Crystal  System  Theory  Remark  Result
In-Ga-Zn oxide (amorphous, 10:1:1 metal atomic ratio)  In atom (bonded to 4 O; to 5 O without the defect; 2.67 Å from the defect) at an O vacancy holding one H (charge +1; as H on metal; the missing O was bonded to 2 In and 1 Ga; nearest metals Ga at 2.0 Å, In at 2.4 Å, In at 2.7 Å, In at 3.1 Å and In at 3.3 Å)  r2SCAN meta-GGA  not checked against measurements; a learned potential made the glass; without the cell's charged background, about 0.2 eV higher per unit of positive charge; with the core hole its sign may differ  initial-state In 1s binding-energy shift (relative to its element's mean in the defect-free film) 0.49 eV; initial-state In 1s binding-energy shift (relative to the same atom without the defect) 0.38 eV
the Σ43 (761)[-111] symmetric tilt grain boundary in fcc Cu  -  r2SCAN meta-GGA  -  radius of the largest interstitial hole, to the nearest nucleus 2.01 Å
gaseous AlH(OSiMe3)  name: hydrido(trimethylsiloxo)aluminium  ωB97X-D3(BJ)  -  zero-point energy 3.309 eV
reduced-density amorphous InGaZnO4 (ρ = 5.24 g cm⁻³)  Zn atom (neighbours O at 1.93, 2.06, 2.18 and 2.30 Å; H at 1.78 Å; nearest metal Zn at 2.82 Å; 1.78 Å from the defect) at an O vacancy holding one H (charge 0; as H on metal; the missing O was bonded to 1 Ga and 2 Zn; nearest metals Ga at 1.8 Å, Zn at 1.9 Å, Zn at 2.1 Å, Zn at 2.8 Å and Zn at 3.8 Å)  LAK on r2SCAN geometries  a learned potential made the glass; it may ionize in a larger cell; this form is never the stable one in HSE06  net s spin on the atom (in its PAW sphere) 0.012 electrons; net p spin on the atom (in its PAW sphere) 0.010 electrons; net d spin on the atom (in its PAW sphere) 0.006 electrons
t-Hf0.5Zr0.5O2:Sr (P42/nmc) with 3.12% Sr on the cation sublattice and 1.56% charge-compensating V_O on the O sublattice  clamped to the polar phase's (111) plane at +1% biaxial strain, in its own lowest orientation, one quasi-random Zr16Hf15SrO63 cell  r2SCAN+rVV10  the tetragonal cell is distorted, and is tetragonal only on average  mean Bader charge of Sr 1.60 e; mean Bader charge of Hf 2.73 e; mean Bader charge of Zr 2.69 e; mean Bader charge of O -1.36 e
Mo(CH2CHCH2)Cp(CO)2 adsorbed on Mo(321)  -  RPBE//rev-vdW-DF2  the same calculation in rev-vdW-DF2 missed its lab check; some starts fell apart, so it may be short-lived  adsorption energy (negative if bound) -2.35 eV; formation energy (against Mo(s), CH4(g), H2O(g) and H2(g)) 11.36 eV
anatase TiO2 with 1 Be for Ti and 2 F for O in 8 formula units  lowest arrangement found, stress-free, space group P1, the ideal anatase cell's axes a ≤ b  r2SCAN+rVV10  not checked against measurements; the cell is polar, so this may be a frozen ferroelectric's response; includes local shifts around the defects  ionic polarization from formal charges 17.5 μC/cm²
aqueous-phase splitting of the Ga(OH)2(H2O)-OIn(OH)2(H2O) cluster at its Ga-O linkage by HF (model for IGZO, ITO and other In, Ga, Zn or Sn oxides)  3 further explicit waters, etchant at 1 mol/L, a path on which the metal first binds the new group  PBE0-D3(BJ)/SMD//B3LYP-D4  this method missed its lab check; includes the metal's uptake of water; the metal may hold too few waters; forms with a further bridge, which can be much lower, were left out  Gibbs energy of the reactant complex relative to the separated reactants (25 °C) -60.9 kJ/mol; Gibbs energy of the first transition state relative to the separated reactants (Ga-F forms, 25 °C) -27.8 kJ/mol; Gibbs energy of the intermediate relative to the separated reactants (with the bond whole and a new group other than water on the metal, 25 °C) -51.0 kJ/mol; Gibbs energy of the second transition state relative to the separated reactants (Ga-O breaks, 25 °C) -27.9 kJ/mol; Gibbs energy of the product complex relative to the separated reactants (25 °C) -42.1 kJ/mol
the reaction AlH(N(CH3)2)* → Al(N(CH3)2)* + H* on Al-terminated Al3Ti(110)  -  optB88-vdW//rev-vdW-DF2  this method puts whole depositions too far uphill  reaction energy (each species adsorbed separately) 0.56 eV
Ru(CH3NC(CH2)NCH3)/Ru(10-11)  -  rev-vdW-DF2  -  net Bader charge on the adsorbate -0.49 e; work function change on adsorption (one adsorbate per 0.93 nm²) -1.09 eV; highest harmonic wavenumber of the adsorbate 3112 cm-1
manganese–bismuth neutral-atom pair in isolation  lowest electronic state found, head-on collision, by centre-of-mass energy  scalar-relativistic PBE0  not checked against measurements  distance of closest approach (at 1000 eV) 0.662 Å; distance of closest approach (at 3000 eV) 0.4799 Å
tetragonal HfO2  Ni_{i}, with the pure elements as reservoirs  rev-vdW-DF2 with HSE06 band edges  a lower state may be missing; not checked against measurements  formation energy with Fermi level in mid gap 3.41 eV; most stable charge with Fermi level in mid gap 1 e
a-Al2O3 (7.2 OH/nm²)  reaction [C6H6N]* + MoCl5 → Cl* + [C6H6N]MoCl4 at a full inhibitor layer of aniline (bound by aniline + OH* → C6H6N* + H2O; 4.5 per nm²), 1.11 nm² cell, gas at 10 Pa  transition-state theory on rev-vdW-DF2//r2SCAN+rVV10  not checked against measurements; a higher saddle may lie on the way; from a constrained structure, not a true saddle; one patch of a glass that a learned potential made; the constraint may raise the top; the slab has a lower form; with estimated vibrations  log10 of the net rate per site in s⁻¹, ignoring competing reactions (250 °C) -24.6; log10 of the net rate per site in s⁻¹, ignoring competing reactions (400 °C) -19.6; log10 of the net rate per site in s⁻¹, ignoring competing reactions (550 °C) -16.5
gaseous Ta(OEt)4  name: tetraethoxotantalum  ωB97M-V//ωB97X-D3(BJ)  -  Ta 5d share of the extra electron's orbital in the relaxed anion 63 %; Ta 6s share of the extra electron's orbital in the relaxed anion 33 %; root-mean-square radius of the extra electron's orbital in the relaxed anion 1.8 Å
pristine (-111) facet of m-ZrO2  surface Zr atom (bonded to 6 O, and to O of the adsorbate; 1.4 Å below the adsorbate-free surface's top heavy atom; one of 2 alike) beside reacted hexafluoroacetylacetone (enol) (split into C5HF6O2 (on Zr) and H (on O)), coverage 0.75 per nm²  HSE06 ΔSCF on r2SCAN+rVV10 geometries  its lab check passed, but had no case like this; its calibration, in a metal, may not carry over; other products may be lower; less sure for a transition metal in a compound  core-level Zr 3d5/2 binding energy (from the vacuum level of the adsorbate-free surface, calibrated to one measured line) 186.88 eV
pseudomorphic Ti on clean TaC(100)  -  RPBE  the same calculation in r2SCAN+rVV10 missed its lab check on wetting  energy per atom to add monolayer 1 from the unstrained bulk metal (negative if it wets) 0.04 eV; energy per atom to add monolayer 2 from the unstrained bulk metal -0.22 eV; energy per atom to add monolayer 3 from the unstrained bulk metal 0.15 eV; change in surface energy from the first monolayer, against the bulk metal 0.06 J/m²; binding energy per atom of the first monolayer against free atoms (positive if bound) 4.77 eV